DFT results

Within HSE06, N on O's site next to N on O's site in monoclinic HfO2 (P21/c) (remark: N_O–N_O(+6) may not be converged; shallow levels aren't counted) is found to have a highest stable charge of 6 e.

A vacancy–zinc defect pair (Vac_{N}–Zn_{Ga}) in wurtzite GaN (P63mc, hexagonal) was studied in HSE06 (remark: shallow levels aren't counted), where its highest stable charge equals 2 e and its lowest stable charge equals 0 e.